First-principles data

According to r2SCAN+rVV10, the etch step (*O)3Si(OH) + HCl(g) → (*O)2SiCl(OH) + *OH (HCl breaking the Si-O back bond) on amorphous SiO2 with 2.1 OSiMe3 and 2.1 OH per nm² (at the Si that starts bonded to O at 1.61, O at 1.61, O at 1.62 and O at 1.65 Å, whose 1.65 Å bond breaks, 1.45 nm² cell) (remark: one patch of a glass that a learned potential made; one site of one small amorphous model; the reference surface relaxed to a lower form) has a calculated energy gap Eg of the thin slab with its surface states prior to the reaction of 5.69 eV, a calculated transition-state bandgap of the thin slab with surface states of 5.55 eV and a calculated E_gap (thin slab, incl. surface states, products adsorbed) of 5.72 eV.
According to HSE06-D3(BJ)//r2SCAN+rVV10, the etch step F2(g) → F (on a further Si and a further Si) + F (on a further Si), with the surface's Si-Si parted (the first reaction of F2 near the C-Si back bond of (*Si)CF3; once the site has reacted with 2 F2; C in place of the reacting Si atom) on Si(100)-(2×1), with one F on each dimer atom (1.18 nm² cell) (remark: its k-points omit Γ, so the gap may be too wide; the saddle may be that of another motion) has a calculated transition-state bandgap of the thin slab with surface states of 2.02 eV.